Simulation summary

Within r2SCAN+rVV10, an interstitial O atom in CdMg$_3$Te$_4$ in P$\bar{4}$3m (an ordered alloy) is found to have a QTAIM charge of the O atom with the defect in the +1 charge state of -1.40 e, a QTAIM charge of the O atom with the defect in the 0 charge state of -1.41 e and a QTAIM charge of the O atom with the defect in the -2 charge state of -1.67 e.